DFT results

monoclinic MgH4O2Br2 (C2/m) by LDA (remark: doubtful: it includes the strain energy of another functional's geometry) => ΔE_f -1.50 eV atom⁻¹
Ca4AsP11 (P1) by PBEsol => calculated E_g 0.81 eV
rhombohedral YPdCu4 (R3m), in the unit cell of YPdAu4 by HSE06 => calculated E_g 0.00 eV
tetragonal In2SnPb (I-4m2), uniaxially strained by +1% along [010] by r²SCAN+rVV10 => D(E) averaged from about 0.2 eV below to about 0.2 eV above E_F 0.513 states/eV per atom, E_strain 0.239 meV/atom, uniaxial stress σ (positive in tension) 0.236 GPa
orthorhombic Al4InNAs4 (Imm2) by MACE-MPA-0 (machine-learned potential) => volume 21.5 Å^3/atom
tetragonal oxygen (P4_2/mnm) by r²SCAN+D3(BJ) (remark: without LO-TO splitting) => ω_max(Γ) 1618 1/cm
YZrZn6 (P-6m2) by OFR2 => D(E) averaged from about 0.2 eV below to about 0.2 eV above E_F 0.445 states/eV per atom
Rb2CdZn2O4 (C2/m) by PBEsol (remark: doubtful) => ⟨ε_∞⟩ 4.115, direction-averaged n(0) 2.029
rhombohedral TaNb2Au6 (R-3m), under 2 GPa pressure by r²SCAN+SOC => D(E) averaged from about 0.2 eV below to about 0.2 eV above E_F 0.274 states/eV per atom
Pb3Sn3S2Se4 (P-3m1), +2.25% uniaxial strain along [1-100], other dimensions held by HSE06 => calculated E_g 0.16 eV
tetragonal Mg2HfZr3In6 (I4mm), under 4.5 GPa pressure by PET-OMAD-S (machine-learned potential) => wavenumber of the lowest-lying optical phonon at the Brillouin zone centre (negative if imaginary) 53.35 1/cm
Cu3MoAs2 (P-4m2) by PET-OMat-S (machine-learned potential) (remark: without LO-TO splitting) => ω_max(Γ) 243 1/cm
tetragonal NiPdO2 (I4_122) by r²SCAN => ΔE_f -0.84 eV atom⁻¹
orthorhombic Sc3Pt2Al (Immm), biaxial ε_∥ = -3%, (001) plane by PBEsol (remark: without LO-TO splitting) => ω_max(Γ) 408 1/cm
monoclinic TiNb5 (C2/m) by PBEsol => D(E) averaged from about 0.2 eV below to about 0.2 eV above E_F 1.548 states/eV per atom, G_VRH 30.36 GPa, Hill Young's modulus E_H 85.91 GPa, isotropic Poisson ratio (VRH) 0.415, aggregate compressional wave velocity V_P 5.058 km/s, polycrystalline shear wave velocity 1.927 km/s
tetragonal Ta3Nb4 (I4/mmm), biaxial ε_∥ = -0.75%, (110) plane by PBEsol => volume 17.5 Å^3/atom
HfMoGe4 (C2/m) by SG4 => calculated E_g 0.00 eV
monoclinic PbCdSn2Te4 (P2/m) by HISS => calculated E_g 0.00 eV
orthorhombic Na2LiTlI4 (Cmmm), biaxial ε_∥ = +1%, (010) plane by LDA (remark: without LO-TO splitting) => ω_max(Γ) 212 1/cm
Ba2LaTaO6 (Fm-3m) by HSE06 => calculated E_g 4.99 eV
tetragonal LuZrTi2P2 (I4mm) by PBEsol => K_0 138 GPa
monoclinic strontium carbide (C2/m) by GW (G0W0 from r²SCAN) => calculated direct band gap 4.750 eV
tetragonal MgHg4Se2Te3 (I-4m2) by PBEsol => K_0 44 GPa
Nb2CuCS2 (P3m1), at 2.5 GPa by r²SCAN (remark: without LO-TO splitting) => ω_max(Γ) 627 1/cm